Compound & Symmetry & Case & Functional & Remark & Result \\
\hline
BiGaO$_3$ & Pmc2$_1$ & calculated at 300 K & r2SCAN & - & lattice contribution to the thermal conductivity parallel to a 4.9 W/(m K); b-axis lattice thermal conductivity 2.2 W/(m K); κ$_L$ along c 1.7 W/(m K) \\
YRu$_2$P$_2$ & I4/mmm & - & r2SCAN & - & resistivity temperature coefficient α at 300 K 0.39 % per K; specific electrical resistance at 77 K 2.6 uOhm cm; resistivity of a 8 nm nanowire along the most favorable of the three axes at 300 K 23 uOhm cm; current-weighted electron mean free path at 300 K 8.7 nm; transport relaxation time τ$_{tr}$ (Drude model, 300 K) 12 fs; κ$_e$ (Wiedemann–Franz, 300 K) 35 W/(m K) \\
lanthanum tantalate & Pbca & holes & r²SCAN + SOC & - & absolute Seebeck coefficient S(T = 300 K) at doping level N = 1e+18 cm⁻³ 657 uV/K; absolute Seebeck coefficient S(T = 300 K) at doping level N = 1e+19 cm⁻³ 460 uV/K; absolute Seebeck coefficient S(T = 300 K) at doping level N = 1e+20 cm⁻³ 273 uV/K; absolute Seebeck coefficient S(T = 300 K) at doping level N = 1e+21 cm⁻³ 111 uV/K \\
CuTaS$_3$ & Pnma & - & r2SCAN & - & Cu–S nearest-neighbor distance 2.27 Å; Ta–S nearest-neighbor distance 2.28 Å \\
ZnInON & Pmc21 & at 600 K & r2SCAN & - & percentage ratio of third-order to harmonic forces under classical thermal sampling 28; four-phonon share of heat-carrying phonon scattering in per cent 15; tunnelling contribution as a percentage of thermal conductivity 2 \\
defect chalcopyrite zinc aluminum selenide & - & negative charge carriers (e⁻) & r²SCAN + SOC & - & maximum power factor per unit relaxation time (PF/τ) for Seebeck magnitudes ≥ 100 μV/K at 300 K 1.9 ×10¹⁰ W/(m K² s); maximum power factor per unit relaxation time (PF/τ) for Seebeck magnitudes ≥ 100 μV/K at 600 K 5.9 ×10¹⁰ W/(m K² s) \\
CeAs & Fm-3m & - & r²SCAN+rVV10 & - & total magnetic moment per atom 0.5 μB/atom \\
Mg2SnSiP4 & I-4 & - & r2SCAN & - & root-mean-square displacement of Mg along one axis at 298 K 0.108 Å; root-mean-square displacement of Sn along one axis at 298 K 0.090 Å; root-mean-square displacement of Si along one axis at 298 K 0.086 Å; root-mean-square displacement of P along one axis at 298 K 0.093 Å \\
Ba$_3$Gd$_2$O$_7$ & I4/mmm & - & r2SCAN & has imaginary modes; may be too low, without LO-TO splitting & highest lattice vibrational frequency 619 1/cm \\
TlLuTe2 & R-3m & electrons & r²SCAN + SOC & The undoped crystal's own electrons and holes change the coefficient by 10 μV/K or more up to 10¹⁸ per cm³ at 600 K and up to 10¹⁹ at 900 K, and the second set's often at heavier doping and lower temperature too. Those values hang on the gap, and on giving electrons and holes the same relaxation time. r2SCAN usually makes a gap too narrow. HSE06 gives these bands a gap of 0.79 eV & absolute Seebeck coefficient S(T = 300 K) at doping level N = 1e+18 cm⁻³ -600 uV/K; absolute Seebeck coefficient S(T = 300 K) at doping level N = 1e+19 cm⁻³ -402 uV/K; absolute Seebeck coefficient S(T = 300 K) at doping level N = 1e+20 cm⁻³ -211 uV/K; absolute Seebeck coefficient S(T = 300 K) at doping level N = 1e+21 cm⁻³ -53 uV/K \\
Y$_3$BiO$_7$ & Cmcm & calculated at 300 K & r2SCAN & - & lattice thermal conductivity 2.7 W/(m K); κ$_{lat}$ without phonon-isotope scattering 2.7 W/(m K); lattice thermal conductivity including grain-boundary scattering (100 nm grains) 2.0 W/(m K); lattice thermal diffusivity α$_L$ 1.1 mm²/s; C$_V$ 2.41 MJ/(m³ K); anharmonic phonon line width in % of frequency (heat-capacity-weighted average) 6.3 \\
layered perovskite NaYTiO$_4$ & Pbcm & - & HSE06 & - & electronic contribution to the dielectric constant 3.77; index of refraction (n) 1.94; n$_{max}$ − n$_{min}$ 0.082; sub-gap reflectivity R 0.102; electronic polarizability volume 9.98 Å³ per formula unit \\
Mg2Rh4AlGe & P4/mmm & - & r2SCAN & - & a-axis resistivity at 300 K 3.6 uOhm cm; ρ$_c$(300 K) 4.0 uOhm cm \\
Sr$_3$Ga$_3$N$_5$ & P$\bar{1}$ & - & r2SCAN & without LO-TO splitting & highest optical phonon frequency at Γ 715 1/cm \\
GaAlAsP & R3m & holes & r²SCAN + SOC & - & absolute Seebeck coefficient S(T = 600 K) at doping level N = 1e+18 cm⁻³ 604 uV/K; absolute Seebeck coefficient S(T = 600 K) at doping level N = 1e+19 cm⁻³ 408 uV/K; absolute Seebeck coefficient S(T = 600 K) at doping level N = 1e+20 cm⁻³ 228 uV/K; absolute Seebeck coefficient S(T = 600 K) at doping level N = 1e+21 cm⁻³ 93 uV/K \\
CdGa$_4$As$_4$S & R3m & negative charge carriers (e⁻) & HSE06 + SOC & - & maximum power factor per unit relaxation time (PF/τ) for Seebeck magnitudes ≥ 100 μV/K at 300 K 1.1 ×10¹⁰ W/(m K² s); maximum power factor per unit relaxation time (PF/τ) for Seebeck magnitudes ≥ 100 μV/K at 600 K 2.9 ×10¹⁰ W/(m K² s) \\
BST50 & I4mm & negative charge carriers (e⁻) & HSE06 + SOC & - & absolute Seebeck coefficient S(T = 300 K) at doping level N = 1e+18 cm⁻³ -509 uV/K; absolute Seebeck coefficient S(T = 300 K) at doping level N = 1e+19 cm⁻³ -314 uV/K; absolute Seebeck coefficient S(T = 300 K) at doping level N = 1e+20 cm⁻³ -140 uV/K; absolute Seebeck coefficient S(T = 300 K) at doping level N = 1e+21 cm⁻³ -35 uV/K \\
MgZnF$_4$ & Pnc2 & calculated at 600 K & r2SCAN & - & lattice thermal conductivity 3.3 W/(m K); κ$_{lat}$ without phonon-isotope scattering 3.3 W/(m K); lattice thermal conductivity including grain-boundary scattering (100 nm grains) 2.9 W/(m K); lattice thermal diffusivity α$_L$ 0.93 mm²/s; C$_V$ 3.58 MJ/(m³ K); anharmonic phonon line width in % of frequency (heat-capacity-weighted average) 5.0 \\
SrGe$_4$O$_9$ & P321 & - & r2SCAN & - & average linear thermal expansion coefficient at 100 K 3.3 ×10⁻⁶ K⁻¹; average linear thermal expansion coefficient at 200 K 4.9 ×10⁻⁶ K⁻¹; average linear thermal expansion coefficient at 300 K 6.1 ×10⁻⁶ K⁻¹; average linear thermal expansion coefficient at 400 K 6.8 ×10⁻⁶ K⁻¹; average linear thermal expansion coefficient at 500 K 7.2 ×10⁻⁶ K⁻¹; average linear thermal expansion coefficient at 700 K 7.6 ×10⁻⁶ K⁻¹ \\
Cd$_3$ZnO$_4$ & Cmmm & - & r²SCAN + SOC & The undoped crystal's own electrons and holes change the coefficient by 10 μV/K or more up to 10¹⁹ per cm³ at 300 K, up to 10²⁰ at 600 K and up to 10²⁰ at 900 K, and the second set's often at heavier doping and lower temperature too. Those values, of which some even have their sign reversed, hang on the gap, and on giving electrons and holes the same relaxation time. r2SCAN usually makes a gap too narrow. HSE06 gives these bands a gap of 0.92 eV & intrinsic σ/τ along c at 300 K 0.25 ×10¹⁸ per Ω m s; intrinsic σ/τ along c at 600 K 1.8 ×10¹⁸ per Ω m s; intrinsic σ/τ along c at 900 K 4.5 ×10¹⁸ per Ω m s \\
GdCuO3 & Pnma & at 300 K & r2SCAN & - & intragrain lattice thermal conductivity along a for a grain size of 100 nm 3.7 W/(m K); b-axis lattice thermal conductivity of a single 100 nm grain 8.9 W/(m K); phonon thermal conductivity in the c direction inside one 100 nm grain 4.9 W/(m K) \\
chalcopyrite silver gallium sulfide & I$\bar{4}$2d & negative charge carriers (e⁻) & HSE06 + SOC & - & absolute Seebeck coefficient S(T = 600 K) at doping level N = 1e+18 cm⁻³ -375 uV/K; absolute Seebeck coefficient S(T = 600 K) at doping level N = 1e+19 cm⁻³ -188 uV/K; absolute Seebeck coefficient S(T = 600 K) at doping level N = 1e+20 cm⁻³ -60 uV/K \\
beta-calcium tetraborate & - & - & r2SCAN & - & c$_V$(298 K) 0.769 J/g·K \\
MnSe$_2$O$_5$ & Pbcn & calculated at 300 K & r²SCAN+U & - & 50% quantile of the κ$_L$-weighted phonon frequency distribution for a 100 nm grain size 51 1/cm; 90% quantile of the κ$_L$-weighted phonon frequency distribution for a 100 nm grain size 183 1/cm \\